We ran PBEsol (partly with r2SCAN force constants) + T-matrix on Ta substituting for C in 4H-SiC (polytype 4H, site C(k), defect charge +2, unpaired electrons: 1, Ta off-site after relaxation) (remark: not checked against measurements; the defect's scattering is probably a little low; a charged defect's resonance can depend on the cell's size; leaves out scattering by the defect's spin or reorientation; from a small supercell, whose images affect the defect strongly) and found that its first (lowest) phonon-scattering resonance frequency, from phase shifts, whether sharp or broad is 2.7 THz.